crystal	symmetry	system	theory	remark	result
indium substituting for hafnium near the interface of amorphous HfO2 on amorphous InGaZn4O7	-	1.1 Å into the amorphous HfO2 from interface 2, at a site bonded to 6 O	HSE	one site in one model; involves a charge at which the stack's own anions bond to each other; not converged with the cell's size; this method missed its lab check	transition level above valence band of amorphous InGaZn4O7 (+1/-1) 1.42 eV; transition level below conduction band of amorphous InGaZn4O7 (+1/-1) 1.05 eV; transition level above valence band of amorphous HfO2 (+1/-1) 1.41 eV; transition level below conduction band of amorphous HfO2 (+1/-1) 4.15 eV
F occupying the oxygen site in a-Ga2O3	-	at an O site originally bonded to Ga at 1.84 Å, Ga at 1.84 Å, Ga at 1.91 Å, Fermi level at the conduction band minimum, against ½F2 and ½O2	r²SCAN	a learned potential made the glass; not checked against measurements; one site in one model; may include the glass's own relaxation; includes a lasting rearrangement of the glass	formation energy (charge +1) 0.07 eV
HfSiO4	I41/amd	interstitial Zr, in the lowest form on its migration path	GGA-PBEsol	a rival form or path lies close; not checked against measurements	relaxation volume (charge +4, Fermi level at the valence band top) 17.6 Å³; relaxation volume (charge +4, Fermi level at the conduction band bottom) 32.2 Å³
the reaction SiH4* → SiH3* + H* on Si-terminated tetragonal MoSi2(112) precovered with 9.7 F per nm²	-	1.24 nm² cell	harmonic transition-state theory on r2SCAN+rVV10//rev-vdW-DF2	the same calculation in rev-vdW-DF2 missed its lab check on clean surfaces' barriers; the surface itself rearranges; the barrier may be too high, as the path starts above the reactants' lowest state; the layer rearranges into a higher form than its reference, and a lower one may exist; may include a further rebuilding of the surface	log10 of the forward rate constant in s⁻¹ (200 °C) 1.0; log10 of the forward rate constant in s⁻¹ (300 °C) 2.9; log10 of the forward rate constant in s⁻¹ (400 °C) 4.2; log10 of the backward rate constant in s⁻¹ (300 °C, per site at unit coverages) 4.0
hafnium carbide	No. 225	Cl_i defect, most stable site, Cl takes a site of C and pushes that atom out, Cl next to 6 Hf and 2 C, host C displaced off the lattice sites	r²SCAN	-	Bader charge of Cl -0.90 e; Bader volume of Cl 16.3 Å³
non-crystalline In–Ga–Zn oxide with [In]:[Ga]:[Zn] = 10:1:1	-	In atom (bonded to 5 O at 2.07 to 2.27 Å), defect-free, quenched sample 7	LAK on r2SCAN geometries	such values missed their lab check, which had only other elements; a learned potential made the glass	quadrupole coupling C_Q of ¹¹⁵In 158 MHz
Sc-site Ni at the coincidence interface of Al3Sc(111) on O-terminated α-quartz SiO2(0001)	-	one solute atom per 0.87 nm², matched at 3:4 surface cells, rotated by 30°, SiO2 strained by 1.7% and 1.7%	GGA-PBEsol	not checked against measurements; an idealized interface, with no sites tried inside the SiO2; the partner has distorted; a lower structure may exist; the solute relaxes over 1 Å off that site	segregation energy from a substitutional site in bulk Al3Sc (negative if bound) (most stable site) -1.14 eV
amorphous In-Zn mixed oxide with a molar In-to-Zn ratio of 2:1	-	O atom (neighbours In at 2.11 Å (which has 5 O), In at 2.13 Å (5 O), In at 2.14 Å (5 O), Zn at 2.29 Å (3 O); 3.41 Å from the defect) at an O vacancy holding one H (charge -1; as H on metal; the missing O was bonded to 4 In; nearest metals In at 1.7 Å, In at 2.4 Å, In at 2.5 Å, In at 2.5 Å and Zn at 2.8 Å)	HSE06 ΔSCF on r2SCAN geometries	not checked against measurements; a learned potential made the glass; it may ionize in a larger cell; metals trap two of the electrons, and in HSE06 such forms are almost never as stable as charge +1; includes a lasting rearrangement of the glass; without the cell's charged background, about 0.2 eV higher per unit of positive charge	core-level O 1s binding-energy shift (relative to its element's mean in the defect-free film) 0.21 eV
one Re atom on free-standing monolayer 1H-MoTe2 with O in place of one Te of the upper face	-	-	rev-vdW-DF2 on r2SCAN+rVV10 geometries	the same calculation in r2SCAN+rVV10 missed its lab check	binding energy (at its deepest site, against the free atom, positive if bound) 5.03 eV; energy relative to the free atom (at the transition state for passing through) -3.89 eV; energy relative to an adatom on the pristine sheet (at its deepest site) -3.50 eV; energy relative to an adatom on the pristine sheet (at the transition state for passing through) -2.36 eV
a Si dangling bond (backed by three C) near the interface of SiO2 on the polar faces of 4H-SiC	-	0.8 Å into the 4H-SiC from interface 1, the Si face, (0001), of 4H-SiC against SiO2, total charge 0, reaction: Si-H + H′2 → Si-H′ + HH′	r2SCAN+rVV10	one path at one site in one model; an end point may not be fully relaxed; the reactants have a lower arrangement; the same calculation in HSE06 missed its lab check	energy of the initial state relative to the neutral passivated site alone and H2 in the gas 0.02 eV
Si dangling bond backed by N_2O, with added S, in the interface region of Si4O5N2 on a Si(001) substrate	-	1.9 Å into the amorphous Si4O5N2 from interface 1	r²SCAN	one site in one model; shallow levels aren't counted; a lower structure may be missing	stable charge with the Fermi level at the VBM of Si 0.00 e; stable charge with the Fermi level at the CBM of Si -1 e
fluorinated monoclinic HfO2(001) surface with 7.6 bridging F atoms per nm²	-	C atom (in C6H15O3Si; bonded to 2 H, O and C; one of 3 alike) of reacted Si(OEt)4 (split into C6H15O3Si (on Hf and O) and C2H5O (on Hf)), coverage 0.95 per nm²	PBEsol ΔSCF on r2SCAN+rVV10 geometries	its lab check passed, but had no case like this; one of several forms of this termination; the surface is metastable, as it has a lower form; other products may be lower	core-level C 1s binding energy (from the vacuum level of the adsorbate-free surface, calibrated to one measured line) 292.11 eV